DFT results

Task: estimate the TASK result for H_i near the interfaces of HfO2 with a SiO2 interlayer on Si(001) (SiO2 on the top face of Si(001), in the amorphous SiO2 0.2 Å from interface 1, 2-fold Si-coordinated at charge +1, 1-fold at charge -1) (remark: one site in one model; a metastable level in HSE06; the same calculation in HSE06 missed its lab check).
Answer: defect level (0/-1) above EV of silicon 0.16 eV

Task: estimate the HISS result for a Si dangling bond (backed by three Si, a centre of the Pb family) near the interface of Si(001) under nitrided SiO2 (distance from interface 1 into the Si: 1.0 Å) (remark: one site in one model; the same calculation in HSE06 failed its lab check).
Answer: defect level (0/-1) above EV of silicon 1.38 eV

Task: estimate the TASK result for a Si dangling bond (backed by two N and one O) with P in place of the Si near the interface of Si4O5N2 on Si(001) (4.1 Å into the amorphous Si4O5N2 from interface 1) (remark: one site in one model; one charge is only metastable; includes a wider rearrangement of the stack; the same calculation in HSE06 missed its lab check).
Answer: defect level (0/-1) above EV of silicon 2.05 eV

Task: estimate the HISS result for a Si dangling bond (backed by two Si and one O) with P in place of the Si near the interface of HfO2 on Si(001) (interface 1 (HfO2 on the upper Si(001) face), 0.5 Å into the Si) (remark: one site in one model; the same calculation in HSE06 missed its lab check).
Answer: defect level (0/-2) above EV of silicon 1.28 eV

Q: What does TASK give for an N vacancy near the interface of Si3N4 on Si(001) (3.2 Å into the amorphous Si3N4 from interface 1, at a site bonded to 3 Si) (remark: one site in one model; a metastable level in HSE06; the same calculation in HSE06 missed its lab check)?
A: The defect level (+1/0) above EV of silicon is 0.46 eV.

Q: What does HSE give for Si-site N complexed with H in the vicinity of the Si(001)–Al2O3 interface (interface 1 (Al2O3 on the upper Si(001) face), 3.5 Å into the Si) (remark: one site in one model; one charge is only metastable; the passivant doesn't stay bonded at the defect; this method missed its lab check)?
A: The defect level (+1/0) above EV of silicon is -0.38 eV, the defect level (0/-1) above EV of silicon is 1.62 eV and the defect level (0/-2) above EV of silicon is 1.37 eV.

Task: estimate the HSE result for a two-Si-backed N dangling-bond trap near the Si2N2O-on-Si(001) interface (4.6 angstroms inside the Si2N2O (amorphous) from interface 1) (remark: one site in one model; one charge is only metastable; this method missed its lab check).
Answer: defect level (0/-1) above EV of silicon -0.29 eV

Q: What does TASK give for silicon dangling bond with two Si neighbors and one O neighbor, near the interface of a Hf0.5Zr0.5O2/SiO2 bilayer on Si(001) (interface 1 (SiO2 on the upper Si(001) face), 0.6 Å into the Si) (remark: one site in one model; one charge is only metastable; the same calculation in HSE06 failed its lab check)?
A: The defect level (0/-1) above EV of silicon is 1.28 eV.